DFT results

Calculations on magnesium and tungsten co-doped AlN, rocksalt phase, at 6.25% and 2.08% of the cation sites, respectively (stress-free, one quasi-random Al44Mg3WN48 cell) with r2SCAN (remark: the same calculation in r2SCAN+rVV10 missed its lab check) yield an energy relative to the wurtzite phase of 285.3 meV per formula unit.
Calculations on layered hexagonal (held flat) AlN with Li on 2.08% of the cation sites and Hf on 4.17% of the cation sites (stress-free, one quasi-random Al45Hf2LiN48 cell) with HSE06 on r2SCAN+rVV10 geometries (remark: not checked against measurements) yield an energy relative to the wurtzite phase of 173.6 meV per formula unit.